DFT results

Within r2SCAN+rVV10 with HSE06 band edges, a substitutional aluminum impurity at the zinc site (Al_Zn) in tetragonal BeZn3Te4 in I-42m (site 4d at 0 0.5 0.25) is found to have an ε(+1/−1) − E_v of 2.27 eV, an E_c − ε(+1/−1) of 0.51 eV, an ε(−1/−3) − E_v of 2.68 eV and an E_c − ε(−1/−3) of 0.11 eV.
Zr on Bi's site in Bi(HSeO3)(SeO3) in Cc was studied in HSE06, where its ε(+1/−1) − E_v equals 2.84 eV and its E_c − ε(+1/−1) equals 2.04 eV.
Within HSE06, a substitutional copper impurity at the lithium site (Cu_Li) in antifluorite Li2O is found to have an ε(+1/0) − E_v of 1.81 eV and a donor ionization energy (+1/0) of 4.84 eV.
Within r2SCAN with HSE06 band edges, a substitutional cobalt impurity at the yttrium site (Co_Y) in rhombohedral Sr6YAlB6O18 in R-3 (remark: further charges may be stable) is found to have an ε(+1/0) − E_v of 1.37 eV, a donor ionization energy (+1/0) of 5.45 eV, an acceptor ionization energy (0/−1) of 2.46 eV, an E_c − ε(0/−1) of 4.36 eV, an ε(−1/−2) − E_v of 5.68 eV and an E_c − ε(−1/−2) of 1.14 eV.